{"compound": "amorphous HfO2 with a surface OH density of 6.7 nm⁻²", "system": "surface Hf atom (bonded to 6 O, and to F of the adsorbate; 3.1 Å below the adsorbate-free surface's top heavy atom) beside intact adsorbed MoF6, coverage 0.84 per nm²", "method": "HSE06 ΔSCF on r²SCAN+rVV10 geometries", "remark": "its lab check passed, but had no case like this; one small patch, and a learned potential made the glass; partly dissociated, with a bond stretched by over 18%; its calibration, in a metal, may not carry over; a bond of the surface opens; less sure for a transition metal in a compound", "EB(Hf 4f7/2) (adsorbate-free surface E_vac = 0, calibrated to one experimental line) [eV]": 21.26}
{"compound": "diamond cubic silicon", "space_group": "No. 227", "system": "substitutional Ir impurity, charge 0, spin 1/2, about C3v symmetry, nucleus: Si with 1 Ir at 2.31 Å and 3 Si at 2.35 to 2.39 Å, 2.31 Å from the atom with the most spin, mean of 3 alike", "method": "DD-PBE0 on HSE06 geometries", "remark": "rough, as it's sensitive to the k-mesh; the isotropic part lacks core polarization", "²⁹Si isotropic hf coupling (Axx + Ayy + Azz)/3 [MHz]": -1.80, "b(²⁹Si) (A∥ = a + 2b) [MHz]": -2.70}